According to one-shot HSE06 on r²SCAN+rVV10 orbitals and geometries, a vacuum-separated Hf0.5Zr0.5O2 (111) slab containing 5 cation planes and constructed from the non-centrosymmetric orthorhombic structure (space group Pca2_1) (polar axis along c, alternating Hf and Zr planes, 4 HF adsorbed per 45 Å² surface cell on each side) (remark: this method missed its lab check; some molecules are loosely bound and turn easily; sensitive to the arrangement of H; the k-mesh can miss a band edge) has an E_vac − E_VBM(bulk) at the positive polar surface of 6.41 eV and an IE from the bulk valence band edge (P⁻ face) of 9.65 eV.